We ran r²SCAN+rVV10 on the etch step (*O)3Si(OH) + H3PO4(g) → (*O)2Si(OH)(OPO(OH)2) + *OH (H3PO4 breaking the Si-O back bond) on a-SiO<sub>2</sub> surface with OH coverage of 4.1 nm⁻² (at the silicon atom originally bound to oxygen at 1.59, 1.62, 1.64 and 1.65 Å, with the 1.65 Å bond being cleaved, 1.45 nm² slab model) (remark: one patch of a glass that a learned potential made; one site of one small amorphous model; the surface is metastable, as it has a lower form; charges from the smooth valence density) and found that its Bader charge of the reacting Si atom at the transition state is 3.23 e and its Bader charge of the reacting H atom at the transition state is 0.70 e.

We ran r²SCAN+rVV10 on the reaction CH3Cl(g) → CH3* + Cl* (dissociative adsorption; CH3 goes to the C atom and Cl to the Si atom) at an atom of a step's edge and a top atom bonded to it (bare Si and bare C) on stepped 4H-SiC(000-1) surface with bilayer steps, H-terminated except at the reaction site (2.62 nm² supercell) and found that its Bader charge of the reacting Si atom at the transition state is 2.87 e and its Bader charge of the reacting Cl atom at the transition state is -0.58 e.

When the etch step (*N)2(*NH)SiCl + HF(g) + HF(g) → (*N)2(*NH)SiF + HCl(g) + HF(g) (HF replacing Cl, with a second HF as the proton's relay) on β-Si<sub>3</sub>N<sub>4</sub>(0001) at surface densities of 6.0 Cl nm⁻² and 6.0 NH nm⁻² (cell area 1.50 nm²) is calculated with r²SCAN+rVV10 (remark: charges from the smooth valence density), the Bader charge of the reacting Si atom at the transition state is 3.04 e and the Bader charge of the reacting Cl atom at the transition state is -0.68 e.

When the reaction SiH(NMe2)3 → Si(NMe2)3* + H* (SiH(NMe2)3 = tris(dimethylamino)silane) at a full inhibitor layer of aniline (bound by aniline → C6H6N* + ½ H2; 2.0 per nm²) on clean W(110) surface (surface cell area 1.48 nm²) is calculated with r²SCAN+rVV10, the Bader charge of the reacting Si atom at the transition state is 2.78 e and the Bader charge of the reacting H atom at the transition state is -0.63 e.

When the reaction O-[C2H6ClSi]* + MoO2Cl2 → O-MoOCl2(O[C2H6ClSi])* at a full inhibitor layer of dichlorodimethylsilane (bound by SiMe2Cl2 + H* → SiC2H6Cl* + HCl; 3.6 per nm²), less one molecule per cell, on amorphous Al2O3 with 7.2 OH per nm² (1.11 nm² cell) is calculated with r²SCAN+rVV10 (remark: one patch of a glass that a learned potential made; the slab has a lower form), the Bader charge of the reacting Si atom at the transition state is 3.02 e and the Bader charge of the reacting Mo atom at the transition state is 2.61 e.